We ran r2SCAN meta-GGA on an O atom (neighbours Zn at 1.89 Å (which has 4 O), Ga at 1.97 Å (4 O), In at 2.37 Å (6 O), In at 2.37 Å (6 O); 1.89 Å from the defect) at an O vacancy (charge 0; the missing O was bonded to 1 In and 2 Ga; nearest metals Ga at 1.6 Å, Ga at 1.8 Å, In at 2.3 Å, Zn at 2.9 Å and Zn at 3.0 Å) in amorphous InGaZnO<sub>4</sub> (remark: not checked against measurements; a learned potential made the glass; with the core hole its sign may differ) and found that its O 1s XPS binding energy shift (initial-state approximation) referenced to the mean of all O sites in the defect-free film is 0.12 eV and its O 1s binding energy shift without final-state effects, relative to the same atom in the absence of the defect is 0.85 eV.
We ran DFT (PBEsol) on W<sub>i</sub> in zinc-blende GaAs (charge state q = 0) (remark: from a small supercell, whose images affect the defect strongly; the force constants are rough) and found that its harmonic tungsten–gallium stretch constant for the 4 closest gallium atoms is 5.2 eV/Å² and its harmonic tungsten–arsenic stretch constant for the 6 closest arsenic atoms is 2.4 eV/Å².
We ran r2SCAN+rVV10 on Pca21-phase HfO<sub>2</sub> doped with 3.12% La and 3.12% Gd (cation-site basis) and containing 1.56% compensating O vacancies (O-site basis) (no applied stress, Hf<sub>30</sub>LaGdO<sub>63</sub> quasirandom supercell (one configuration), homogeneous reversal via polar-spacer layer interchange) (remark: not checked against measurements) and found that its ΔE between final and initial polarization states, E<sub>final</sub> − E<sub>initial</sub>, with dopants kept on their original sites is 19.1 meV per formula unit and its P<sub>sp</sub> (half the switching charge along c) is 48.4 μC/cm2.
When the reaction N-SiH(NMe2)2* + N2H4 → N-SiH(NMe2)(NHNH2)* + HNMe2 (co-reactant's ligand exchange; following N-H* + SiH(NMe2)3 → N-SiH(NMe2)2* + HNMe2; the grafted Si is bonded to one NH of the surface) on β-Si<sub>3</sub>N<sub>4</sub>(0001) substrate with reactive-site densities of 6.0 NH<sub>2</sub>/nm² and 6.0 NH/nm² (periodic surface cell, 1.50 nm²) is calculated with rev-vdW-DF2//r2SCAN+rVV10 (remark: not checked against measurements), the E<sub>ads</sub> of the unreacted molecule (negative = bound) is -0.46 eV, the ΔE<sub>rxn</sub> from the separated reactants to the separated products is 0.14 eV, the energy change from the separated reactants to the separated products, at the energetically preferred site found is -0.03 eV, the energy change from separated reactants to products still adsorbed on the surface is -0.19 eV and the desorption energy of the gaseous product is 0.33 eV.
When amorphous Mo<sub>36</sub>Si<sub>18</sub>N<sub>46</sub> (non-spin-polarized DFT, bonding tolerance of 0.45 Å on the covalent radii sum) is calculated with r2SCAN meta-GGA (remark: a learned potential made the glass), the N_Mo-Mo (mean coordination number) is 6.62, the mean Mo-N coordination number (N around central Mo) is 3.88, the mean Mo-Si coordination number (Si around central Mo) is 1.39, the mean N-Mo coordination number (Mo around central N) is 2.99, the mean N-Si coordination number (Si around central N) is 1.30 and the mean Si-Mo coordination number (Mo around central Si) is 2.78.
When initially clean anatase TiO<sub>2</sub>(101) after adsorption of 7.8 HCl/nm² (1.16 nm^2 surface supercell) is calculated with r2SCAN+rVV10 (remark: from a provisional projection), the initial-state average ICOHP of the back bonds to O left unbroken, for surface Ti that gains 1 added Cl neighbors is -4.78 eV and the mean ICOHP of the intact Ti–O back bonds after modification, for surface Ti bonded to 1 added Cl is -4.04 eV.
We ran rev-vdW-DF2 on an ordered monolayer of the thiol C12H10S (R-SH → RS* + ½ H2, R = biphenyl-4-yl) on bare Au(111) (remark: this kind of calculation missed its lab check; without the metal adatoms that real thiolates bind; without the herringbone reconstruction) and found that its packing density with the lowest energy per molecule among 3.43, 3.92 and 4.58 is 3.43 molecules/nm².
We ran RPBE on r2SCAN+rVV10 geometries on one niobium atom on an unsupported 1H-phase MoS<sub>2</sub> monolayer with one sulfur vacancy on the upper side (remark: the same calculation in r2SCAN+rVV10 missed its lab check) and found that its binding energy at the most stable site, relative to the free atom (positive = bound) is 4.88 eV, its ΔE<sub>TS</sub> for atom permeation, referenced to the gas-phase atom is -0.66 eV, its most favourable site energy, adatom on the perfect sheet taken as zero is -2.72 eV and its energy change from an adatom on the pristine sheet to the transition state for crossing the sheet is 1.50 eV.
We ran DFT (PBEsol) on B at the Σ9 (114)[1-10] symmetric tilt grain boundary in bcc Mo (1.19 solute atoms per nm²) (remark: the same calculation in r2SCAN missed its lab check) and found that its lowest segregation energy E<sub>seg</sub>,min with respect to the most stable solute site in bulk Mo (negative if bound) is -3.46 eV.
When S substituting for Cu at the coincidence interface of Al-terminated θ-CuAl2(001) with two sheets of graphene (one solute in every 1.08 nm², 3:20 surface cells coincident, 15° twist, graphene lattice strained by 3.5% and -0.4%) is calculated with r2SCAN+rVV10 (remark: not checked against measurements; an idealized interface, with no sites tried inside the graphene; the solute relaxes over 1 Å off that site), the segregation energy at the most stable site, relative to a substitutional site in bulk CuAl<sub>2</sub> (negative = favorable segregation) is -1.82 eV.
When fluorite-type ScH<sub>2</sub> in Fm-3m, no. 225 is calculated with rev-vdW-DF2, the top of the phonon spectrum, neglecting LO/TO splitting is 1230 cm^-1, the E<sub>ZPE</sub> is 0.149 eV/atom and the S<sub>vib</sub> at 298 K per mole of formula units is 29.0 J/(mol K).
We ran r2SCAN-D4//ωB97X-D3(BJ) on the gas-phase dissociative ionization e⁻ + GeMeF3 → GeF3⁺ + CH3 + 2 e⁻ (remark: not checked against measurements) and found that its thermochemical threshold at 0 K is 13.59 eV.